Calculated properties

[r²SCAN+rVV10] Ca₂Ag₃Ga (R3̄m, No. 166): volume = 21 Å³ per atom
[rev-vdW-DF2] SrGe₂P₂ (R3̄m, No. 166), +0.75% uniaxial deformation along [0001]: volume = 22 Å³ per atom
[MS-B86bl] TaPtSi (Cmcm, No. 63): volume = 15 Å³ per atom
[MACE-MPA-0 (machine-learned potential)] TaNbMn₂Ni₄ (P4/mmm, No. 123): volume = 13 Å³ per atom